DFT results

Compound	Symmetry	Method	Remark	Magnetization M [μB/atom]
tetragonal V4MoMn	P4/mmm	DFT-r2SCAN	-	0.00
tetragonal Hf2Si	I4/mcm	DFT-r2SCAN	-	0.00
tetragonal Ca4As2O	I-42d	r2SCAN+rVV10	-	0.00
MnNi3Ge2	P63/mmc	DFT-r2SCAN	-	0.00
tetragonal Sr4Bi2O	I4mm	r2SCAN+rVV10	-	0.00
Y3InN	Pm-3m	DFT-r2SCAN	-	0.00
PrPd2As2	I4/mmm	DFT-r2SCAN	4f moments left out	0.00
monoclinic CuCdAlTe3	Cm	DFT-r2SCAN	-	0.00
monoclinic ScSe2	C2/m	DFT-r2SCAN	-	0.00
tetragonal Zn4BeS5	I-4m2	DFT-r2SCAN	-	0.00
rhombohedral Lu4Mg3O9	R32	DFT-r2SCAN	-	0.00
orthorhombic Ca4OS3	Pmn21	DFT-r2SCAN	-	0.00
rock salt BaO	-	DFT-r2SCAN	-	0.00
CaZrSb	P4/nmm	DFT-r2SCAN	-	0.00
tetragonal La5Ga2Bi	I4/mcm	DFT-r2SCAN	-	0.12
orthorhombic Mg2TaN3	Cmc21	DFT-r2SCAN	-	0.00